When Hf3ZrSe8 (C2/m) (-0.8% biaxial strain in the (100) plane) is calculated with DFT-PBEsol (remark: doubtful: the gap is so narrow that the bands may be crossed or inverted), the calculated direct band gap is 0.193 eV.
When a freestanding sheet of Bi2SeTe2 is calculated with DFT-r2SCAN, the calculated direct band gap is 1.454 eV.
When lithium bismuthate (LiBiO3) (No. 148) is calculated with DFT-r2SCAN, the calculated direct band gap is 1.886 eV. As measured, LiBiO3 (Pccn) has an optical gap of 1.8 eV (diffuse reflectance).
We ran DFT-HSE06 on Sn2Hf2S7Se (No. 8) (uniaxially strained by +2% along [001]) and found that its calculated direct band gap is 0.862 eV.
When TaBaSbO6 (No. 216) is calculated with HSE06@PBE, the calculated direct band gap is 4.562 eV.
We ran DFT-PBEsol on scandium aluminate (ScAlO3) (No. 140) (external pressure of 6 GPa) and found that its calculated direct band gap is 2.731 eV.
When In2PI (No. 187) is calculated with DFT-HSE06, the calculated direct band gap is 1.273 eV.
We ran DFT-PBEsol on a freestanding sheet of stannous sulfate (SnSO4) (biaxial strain ε_∥ = +1%) and found that its calculated direct band gap is 4.451 eV.